Computed values

According to HSE06 on r2SCAN+rVV10 geometries, a bilayer van der Waals heterostructure of MgBr2 on HfSe2 in the antiparallel AbC BaC configuration (stacking written from the bottom layer up, anion sites capitalized, lattice mismatch fully accommodated by strain) (remark: not checked against measurements) has a zone-center VBM energy with the top-side vacuum level set to zero of -6.110 eV, a fraction of the VBM state localized on layer 1 from the bottom of 100 %, a fraction of the VBM state localized on layer 2 from the bottom of 0.00 %, a CBM energy at the M point referenced to the top-surface vacuum level of -4.733 eV, a layer-projected weight of the conduction band minimum (CBM) on layer 1 from the bottom of 100 % and a layer-projected weight of the conduction band minimum (CBM) on layer 2 from the bottom of 0.00 %.
According to rev-vdW-DF2, a 6-layer stack of BN in Ab Bc Ab Ca Ab Bc stacking (site order: bottom to top, uppercase = anion) (remark: not checked against measurements) has a valence band edge referenced to the upper vacuum level of -5.814 eV and a CBM energy referenced to the top-surface vacuum level of -1.651 eV.
At the rev-vdW-DF2 level, a bilayer of GaSe-type Ga2SSe (Se-Ga-Ga-S from the bottom) on GaS in AbbA BccB stacking (sites lettered from the bottom, anions in capitals, strained to a common lattice) (remark: not checked against measurements) shows a valence band edge referenced to the upper vacuum level of -6.200 eV and a CBM energy referenced to the top-surface vacuum level of -4.470 eV.
At the DFT-LDA level, bilayer In2Te3 in the α-In2Se3 structure with oppositely polarized layers (tetrahedral sides inward, AcBbA BcCaB stacking) (site order: bottom to top, uppercase = anion) (remark: not checked against measurements; a layer's own planes slip at some shifts, so it may keep its form only by symmetry) shows a valence band edge referenced to the upper vacuum level of -5.616 eV and a CBM energy referenced to the top-surface vacuum level of -5.212 eV.
According to rev-vdW-DF2, a parallel bilayer of GaSe-type AlS on HfS2 in AbC BccB stacking (sites lettered from the bottom, anions in capitals, strained to a common lattice) (remark: not checked against measurements) has a valence band edge referenced to the upper vacuum level of -6.309 eV and a CBM energy referenced to the top-surface vacuum level of -5.352 eV.
At the r2SCAN meta-GGA level, an SnS-type monolayer of SnTe (at +2% strain along the zigzag axis with the other axis held, relaxed from a polar start) (remark: not checked against measurements) shows a valence band edge referenced to the upper vacuum level of -4.485 eV and a CBM energy referenced to the top-surface vacuum level of -3.389 eV.
According to r2SCAN+rVV10, a 5-layer stack of H-MoTe2 in AbA BcB AbA CaC AbA stacking (sites lettered from the bottom, anions in capitals) (remark: not checked against measurements) has a zone-center VBM energy with the top-side vacuum level set to zero of -4.973 eV, a fraction of the VBM state localized on layer 1 from the bottom of 12 %, a fraction of the VBM state localized on layer 2 from the bottom of 48 %, a fraction of the VBM state localized on layer 3 from the bottom of 33 %, a fraction of the VBM state localized on layer 4 from the bottom of 7 % and a fraction of the VBM state localized on layer 5 from the bottom of 1 %.
According to HSE06 on r2SCAN+rVV10 geometries, a 6-layer stack of MoS2 in AbA BcB CaC AbA CaC AbA stacking (site order: bottom to top, uppercase = anion) (remark: not checked against measurements) has a zone-center VBM energy with the top-side vacuum level set to zero of -5.776 eV, a fraction of the VBM state localized on layer 1 from the bottom of 1 %, a fraction of the VBM state localized on layer 2 from the bottom of 7 %, a fraction of the VBM state localized on layer 3 from the bottom of 25 %, a fraction of the VBM state localized on layer 4 from the bottom of 39 % and a fraction of the VBM state localized on layer 5 from the bottom of 23 %.
At the rev-vdW-DF2 level, a bilayer of GaSe-type GaInS2 (S-Ga-In-S from the bottom) on HfSe2 in AbC BaaB stacking (stacking written from the bottom layer up, anion sites capitalized, lattice mismatch fully accommodated by strain) (remark: not checked against measurements) shows a valence band edge referenced to the upper vacuum level of -6.064 eV and a CBM energy referenced to the top-surface vacuum level of -5.580 eV.
According to HSE06 on r2SCAN+rVV10 geometries, bilayer CaBr2 of CdI2 type with parallel layers in AbC/BcA stacking (site order: bottom to top, uppercase = anion) (remark: not checked against measurements) has an E_VBM − E_vac (top-side vacuum, k at 0.20 of Γ→K) of -8.276 eV, a fraction of the VBM state localized on layer 1 from the bottom of 50 %, a fraction of the VBM state localized on layer 2 from the bottom of 50 %, a CBM energy at the M point referenced to the top-surface vacuum level of -2.182 eV, a layer-projected weight of the conduction band minimum (CBM) on layer 1 from the bottom of 50 % and a layer-projected weight of the conduction band minimum (CBM) on layer 2 from the bottom of 50 %.
At the DFT (PBEsol) level, an AgScP2Se6 monolayer isostructural with monolayer CuInP2S6 (relaxed from a polar start, dipole up) (remark: not checked against measurements; it has no polar well) shows a valence band edge referenced to the upper vacuum level of -5.614 eV and a CBM energy referenced to the top-surface vacuum level of -4.062 eV.
At the rev-vdW-DF2 level, a bilayer of GaSe-type In2SSe (S-In-In-Se from the bottom) in AbbA CaaC stacking (site order: bottom to top, uppercase = anion) (remark: not checked against measurements) shows a valence band edge referenced to the upper vacuum level of -5.868 eV and a CBM energy referenced to the top-surface vacuum level of -4.795 eV.
At the optB86b-vdW level, a bilayer of GaSe-type GaInS2 (S-In-Ga-S from the bottom) on GaSe-type GaInS2 (S-Ga-In-S from the bottom) in AbbA BccB stacking (site order: bottom to top, uppercase = anion) (remark: not checked against measurements) shows a valence band edge referenced to the upper vacuum level of -6.054 eV and a CBM energy referenced to the top-surface vacuum level of -4.564 eV.
According to r2SCAN+rVV10, an antiparallel bilayer of GaSe-type AlSe on GaSe in AbbA CbbC stacking (stacking written from the bottom layer up, anion sites capitalized, lattice mismatch fully accommodated by strain) (remark: not checked against measurements) has an E_VBM − E_vac (top-side vacuum, k at 0.18 of Γ→K) of -5.748 eV, a fraction of the VBM state localized on layer 1 from the bottom of 60 %, a fraction of the VBM state localized on layer 2 from the bottom of 40 %, a CBM energy at the M point referenced to the top-surface vacuum level of -3.853 eV, a layer-projected weight of the conduction band minimum (CBM) on layer 1 from the bottom of 17 % and a layer-projected weight of the conduction band minimum (CBM) on layer 2 from the bottom of 83 %.
According to rev-vdW-DF2 with spin-orbit coupling, 2L AlS with GaSe-type layers in antiparallel orientation and AbbA CbbC registry (site order: bottom to top, uppercase = anion) (remark: not checked against measurements) has an E_VBM − E_vac (top-side vacuum, k at 0.27 of Γ→K) of -6.201 eV, a fraction of the VBM state localized on layer 1 from the bottom of 50 %, a fraction of the VBM state localized on layer 2 from the bottom of 50 %, an energy of the conduction band bottom at 0.96 of the Γ-to-M distance, measured from the vacuum level above of -4.332 eV, a layer-projected weight of the conduction band minimum (CBM) on layer 1 from the bottom of 50 % and a layer-projected weight of the conduction band minimum (CBM) on layer 2 from the bottom of 50 %.
According to rev-vdW-DF2, the SnSSe-on-SnSe2 bilayer, AbC AbC stacked, with the SnSSe layer ordered Se-Sn-S upward (stacking written from the bottom layer up, anion sites capitalized, lattice mismatch fully accommodated by strain) (remark: not checked against measurements) has a valence band edge referenced to the upper vacuum level of -6.382 eV and a CBM energy referenced to the top-surface vacuum level of -5.796 eV.
According to HSE06 on r2SCAN+rVV10 geometries, an AbC–BaaB-stacked antiparallel van der Waals heterobilayer of GaSe-type AlSe on SnS2 (stacking written from the bottom layer up, anion sites capitalized, lattice mismatch fully accommodated by strain) (remark: not checked against measurements) has an E_VBM − E_vac (top-side vacuum, k at 0.33 of Γ→K) of -6.354 eV, a fraction of the VBM state localized on layer 1 from the bottom of 6 %, a fraction of the VBM state localized on layer 2 from the bottom of 94 %, a CBM energy at the M point referenced to the top-surface vacuum level of -5.007 eV, a layer-projected weight of the conduction band minimum (CBM) on layer 1 from the bottom of 99 % and a layer-projected weight of the conduction band minimum (CBM) on layer 2 from the bottom of 1 %.
At the HSE06 on r2SCAN+rVV10 geometries level, a 6-layer stack of WSe2 in AbA BcB CaC AbA CaC BcB stacking (sites lettered from the bottom, anions in capitals) (remark: not checked against measurements) shows a zone-center VBM energy with the top-side vacuum level set to zero of -5.171 eV, a fraction of the VBM state localized on layer 1 from the bottom of 1 %, a fraction of the VBM state localized on layer 2 from the bottom of 8 %, a fraction of the VBM state localized on layer 3 from the bottom of 27 %, a fraction of the VBM state localized on layer 4 from the bottom of 40 % and a fraction of the VBM state localized on layer 5 from the bottom of 21 %.
At the rev-vdW-DF2 level, the van der Waals bilayer of monolayer GaSe-type AlTe on polar monolayer α-In2Se3-type In2S3 (1×1 AlTe (GaSe type) cell on 1×1 polar-layer cell, polar layer strained to fit, P pointing away from AlTe, which is on the polar layer's sixfold side) (remark: not checked against measurements; rough, as the gap is nearly or fully closed) shows a valence band edge referenced to the upper vacuum level of -5.361 eV and a CBM energy referenced to the top-surface vacuum level of -5.334 eV.
According to DFT-LDA, a bilayer of ZrSSe (Se-Zr-S from the bottom) on ZrSe2 in AbC BaC stacking (stacking written from the bottom layer up, anion sites capitalized, lattice mismatch fully accommodated by strain) (remark: not checked against measurements; rough, as the gap is nearly or fully closed) has a valence band edge referenced to the upper vacuum level of -5.645 eV and a CBM energy referenced to the top-surface vacuum level of -5.509 eV.
At the DFT-LDA level, a bilayer of MoSiGeN4 (N-Si-N-Mo-N-Ge-N from the bottom) in AbBcBbA CbBaBbC stacking (site order: bottom to top, uppercase = anion) (remark: not checked against measurements) shows a valence band edge referenced to the upper vacuum level of -5.904 eV and a CBM energy referenced to the top-surface vacuum level of -5.057 eV.
At the r2SCAN+rVV10 level, SnSSe on GaSe with the S plane at the interface (S-Sn-Se upward), AbbA BaC stacking (stacking written from the bottom layer up, anion sites capitalized, lattice mismatch fully accommodated by strain) (remark: not checked against measurements) shows an E_VBM − E_vac (top-side vacuum, k at 0.21 of Γ→K) of -5.770 eV, a fraction of the VBM state localized on layer 1 from the bottom of 92 %, a fraction of the VBM state localized on layer 2 from the bottom of 8 %, a CBM energy at the M point referenced to the top-surface vacuum level of -5.119 eV, a layer-projected weight of the conduction band minimum (CBM) on layer 1 from the bottom of 2 % and a layer-projected weight of the conduction band minimum (CBM) on layer 2 from the bottom of 98 %.
At the rev-vdW-DF2 level, a bilayer of WSiGeN4 (N-Si-N-W-N-Ge-N from the bottom) in AbBcBbA BaAcAaB stacking (site order: bottom to top, uppercase = anion) (remark: not checked against measurements) shows a valence band edge referenced to the upper vacuum level of -5.713 eV and a CBM energy referenced to the top-surface vacuum level of -4.623 eV.
At the rev-vdW-DF2 with spin-orbit coupling level, parallel CdI2-type ZnCl2-on-PtS2 bilayer, AbC BcA stacked (stacking written from the bottom layer up, anion sites capitalized, lattice mismatch fully accommodated by strain) (remark: not checked against measurements) shows an E_VBM − E_vac (top-side vacuum, k at 0.33 of Γ→K) of -6.312 eV, a fraction of the VBM state localized on layer 1 from the bottom of 96 %, a fraction of the VBM state localized on layer 2 from the bottom of 4 %, an energy of the conduction band bottom at 0.46 of the Γ-to-M distance, measured from the vacuum level above of -4.645 eV, a layer-projected weight of the conduction band minimum (CBM) on layer 1 from the bottom of 99 % and a layer-projected weight of the conduction band minimum (CBM) on layer 2 from the bottom of 1 %.